Simulation summary

crystal & system & method & remark & result \\
\hline
interstitial O near the interface of monoclinic ZrO2(001) on amorphous SiO2 & 2.4 Å into the monoclinic ZrO2 from interface 1, bonded to 1 O at charge +2, bonded to 1 Si + 1 Zr at charge -2 & TASK & one site in one model; the defect moves or rebonds away from this site; the same calculation in HSE06 missed its lab check & effective correlation energy U (charge 0) 1.63 eV; effective correlation energy U (charge -1) -0.67 eV \\
vacancy on the Si site near the SiO2-on-4H-SiC(1-100) interface & 4-fold C-coordinated site in 4H-SiC, 1.9 Å away from interface 1 & r2SCAN & one site in one model; the defect moves or rebonds away from this site; a broken-symmetry spin state; the same calculation in HSE06 missed its lab check & effective correlation energy U (charge -1) 0.25 eV \\
interstitial Ge defect in the near-interface region of a HfO2/SiO2/Si0.75Ge0.25(001) stack with the Si0.75Ge0.25 strained to match Si & 7.0 Å into the Si0.75Ge0.25 from interface 4, the lower (001) face of Si0.75Ge0.25 against SiO2, bonded to 2 Ge + 4 Si at charge +2, bonded to 3 Si at charge -2 & TASK & one site in one model; the same calculation in HSE06 missed its lab check & effective correlation energy U (charge +1) -0.50 eV; effective correlation energy U (charge 0) 0.96 eV \\
Si on Hf's site near the interface of monoclinic HfO2(001) on amorphous SiO2 & 3.9 Å into the monoclinic HfO2 from interface 1, at a site bonded to 7 O & TASK & one site in one model; the same calculation in HSE06 missed its lab check & effective correlation energy U (charge -1) -0.18 eV \\
interstitial carbon near the 4H-SiC(0001)/Al2O3 interface & interface 2, 4H-SiC(000-1) (C face) against a-Al2O3, site 0.5 Å into the Al2O3, nearest neighbours 1 C + 3 Si for charge +2 and 2 Al + 1 C + 1 Si for charge -4 & HISS & one site in one model; includes a wider rearrangement of the stack; its depth differs with its charge; the same calculation in HSE06 missed its lab check & effective correlation energy U (charge +1) -0.46 eV \\
C_i near the a-Al2O3/a-InGaZn4O7 interface & in amorphous Al2O3, 2.0 Å from interface 2, coordinated by 1 Al and 2 O in charge state +2 and by 2 Al and 1 O in charge state 0 & TASK & one site in one model; includes a wider rearrangement of the stack; not converged with the cell's size; the same calculation in HSE06 missed its lab check & effective correlation energy U (charge +1) -0.85 eV \\
H interstitial near the Al2O3–Ge(001) interface & 0.5 Å into the amorphous Al2O3 from interface 2, the lower (001) face of Ge against Al2O3, bonded to 1 O at charge +1, bonded to 1 O at charge -1 & TASK & one site in one model; the H stays a proton, with its electrons on the stack's own atoms; not converged with the cell's size; the same calculation in HSE06 missed its lab check & effective correlation energy U (charge 0) -1.69 eV \\
near-interface V_Ga, fully strained (pseudomorphic) Al0.25Ga0.75N on GaN(0001) & GaN side of interface 1, the Ga-face (0001) of GaN facing Al0.25Ga0.75N, 3.6 Å in, 4 N neighbours & TASK & one site in one model; the defect moves or rebonds away from this site; includes a wider rearrangement of the stack; the same calculation in HSE06 missed its lab check & effective correlation energy U (charge +3) 1.27 eV \\
O interstitial in amorphous Ga-Zn-O (Ga:Zn = 1:1) & at a site where it rests at charge 0 as a peroxide ion, with O bonded to Zn at 1.96 Å, Zn at 2.07 Å, and O bonded to Zn at 2.03 Å, Zn at 2.16 Å, Zn at 2.19 Å, Zn at 2.42 Å & HSE06 & a learned potential made the glass; not checked against measurements, and a related check on crystals missed; a single hole may be bound too weakly; one site in one model; may include the glass's own relaxation; a lower form of another sort isn't counted & effective correlation energy U -1.04 eV \\
V_O defect in the vicinity of the interface between a-Al2O3 and the (11-20) surface of ZnO & distance to interface 2 = 5.3 Å, in a-Al2O3, Al coordination number 3 & HSE06 & one site in one model; a nearby site is lower; a lower state of another sort isn't counted; not converged with the cell's size; a lower structure may be missing; this method missed its lab check & effective correlation energy U (charge +1) -1.98 eV \\
interface-adjacent O interstitial in the Al2O3/Al0.25Ga0.75N(0001) heterostructure & 4.8 Å into the Al0.25Ga0.75N from interface 1, the Ga face, (0001), of Al0.25Ga0.75N against Al2O3, bonded to 2 Al + 2 Ga at charge +2, bonded to 3 Al at charge -2 & TASK & one site in one model; includes a wider rearrangement of the stack; the defect moves or rebonds away from this site; the same calculation in HSE06 missed its lab check & effective correlation energy U (charge +1) -0.40 eV; effective correlation energy U (charge 0) 2.36 eV; effective correlation energy U (charge -1) -0.77 eV \\
vacant O site near the amorphous SiO2/monolayer MoS2 interface & distance to interface 2 = 6.5 Å, in a-SiO2, Si coordination number 2 & TASK & one site in one model; a nearby site is lower; a lower state of another sort isn't counted; includes a wider rearrangement of the stack; not converged with the cell's size; the same calculation in HSE06 missed its lab check & effective correlation energy U (charge +1) -2.17 eV \\
substitutional N on an O site near the amorphous Al2O3/amorphous InGa3Zn2O8 interface & site with 1 Ga, 2 In and 1 Zn neighbors in amorphous InGa3Zn2O8, 6.3 Å away from interface 1 & r2SCAN & one site in one model; includes a wider rearrangement of the stack; a lower state of another sort isn't counted; not converged with the cell's size; an unsure charge correction; the same calculation in HSE06 missed its lab check & effective correlation energy U (charge +4) 0.11 eV \\
near-interface V_Ga, fully strained (pseudomorphic) Al0.5Ga0.5N on GaN(0001) & GaN side of interface 1, the Ga-face (0001) of GaN facing Al0.5Ga0.5N, 1.0 Å in, 4 N neighbours & HSE06 & one site in one model; this method missed its lab check & effective correlation energy U (charge -1) 0.44 eV; effective correlation energy U (charge -2) 0.41 eV \\
V_O near the a-HfO2/a-Al2O3 interface & distance to interface 1 = 3.0 Å, in a-HfO2, Hf coordination number 3 & HSE06 & one site in one model; not converged with the cell's size; a lower structure may be missing; this method missed its lab check & effective correlation energy U (charge +1) -0.27 eV \\
O interstitial near the o-Hf0.5Zr0.5O2(100)/a-Al2O3 interface & depth of 4.1 Å in amorphous Al2O3 from interface 1, 3 Al neighbor(s) in charge state 0, 3 Al neighbor(s) in charge state -2 & r2SCAN & one site in one model; the defect moves or rebonds away from this site; its depth differs with its charge; the same calculation in HSE06 missed its lab check & effective correlation energy U (charge -1) -0.75 eV \\
Se on Si's site near the interface of pseudomorphic Si0.75Ge0.25 on Si(001) & distance from interface 1 into Si0.75Ge0.25 = 2.1 Å, 4 bonds to Si & HSE06 & one site in one model; this method missed its lab check & effective correlation energy U (charge +1) 0.35 eV \\
N on O's site in amorphous In-Ga-Zn oxide (In:Ga:Zn = 1:1:4) & at an O site originally bonded to Ga at 1.83 Å, Zn at 1.98 Å, In at 2.05 Å & HSE06 (relaxed in HSE06) & a learned potential made the glass; not checked against measurements, and a related check on crystals missed; one site in one model; includes a lasting rearrangement of the glass & effective correlation energy U -0.31 eV \\
substitutional N on an O site near the amorphous SiO2/amorphous InGaZnO4 interface & site with 1 Ga, 1 In and 1 Si neighbors in amorphous InGaZnO4, 0.8 Å away from interface 1 & TASK & one site in one model; includes a wider rearrangement of the stack; not converged with the cell's size; an unsure charge correction; the same calculation in HSE06 missed its lab check & effective correlation energy U (charge +4) -1.61 eV; effective correlation energy U (charge +3) 1.31 eV \\
V_O defect in the vicinity of the interface between a-Al2O3 and the (001) surface of SnO & distance to interface 2 = 6.1 Å, in a-Al2O3, Al coordination number 3 & r²SCAN+rVV10 & one site in one model; not converged with the cell's size; a lower structure may be missing; the same calculation in HSE06 missed its lab check & effective correlation energy U (charge +1) -1.05 eV \\
H interstitial near the SiO2–Ge(001) interface & 5.6 Å from interface 2 in a-SiO2, bonded to 1 O for q = +1 and to 1 Si for q = -1 & TASK & one site in one model; its depth differs with its charge; the same calculation in HSE06 missed its lab check & effective correlation energy U (charge 0) -2.34 eV \\
missing Si atom close to the SiO2/Si(111) heterointerface & depth 1.5 Å in Si (interface 2), site coordinated by 4 Si & HSE06 & one site in one model; the defect moves or rebonds away from this site; includes a wider rearrangement of the stack; this method missed its lab check & effective correlation energy U (charge +1) 0.28 eV \\
interface-adjacent O interstitial in the Al2O3/GaN(0001) heterostructure & 3.2 Å into the GaN from interface 1, the Ga face, (0001), of GaN against Al2O3, bonded to 4 Ga at charge +2, bonded to 2 Ga + 1 N at charge 0 & HSE06 & one site in one model; includes a wider rearrangement of the stack; the defect moves or rebonds away from this site; this method missed its lab check & effective correlation energy U (charge +1) -0.21 eV \\
V_Si near the interface of SiO2 on a strain-relaxed Si0.25Ge0.75(001) substrate & at a depth of 8.0 Å in the Si0.25Ge0.75 from interface 1, with 3 Ge + 1 Si as nearest neighbors & HISS & one site in one model; includes a wider rearrangement of the stack; not converged with the cell's size; the same calculation in HSE06 missed its lab check & effective correlation energy U (charge -1) 0.27 eV; effective correlation energy U (charge -2) 0.38 eV; effective correlation energy U (charge -3) 0.39 eV \\